First-principles data

1. Mg2Cd2S3Se(010) slab (space group #8), 4.1 Å thin film: HSE06 electron affinity χ 3.16 eV
2. WMoTe3Se, 2D form: PBE0@PBE (remark: doubtful) electron affinity χ 3.09 eV
3. rhombohedral europium oxyfluoride(0001) slab, 6.4 Å thin film: r²SCAN electron affinity χ 5.72 eV
4. Cd2ZnSSe2 (space group Cmc21), (110) surface, 18.6 Å film: r²SCAN electron affinity χ 4.55 eV